## gas-phase ion-pair formation e⁻ + GeHMe → GeH⁺ + CH3⁻ + e⁻
r²SCAN-D4//ωB97X-D3(BJ) results
remark: not checked against measurements
thermochemical threshold at 0 K: 10.63 eV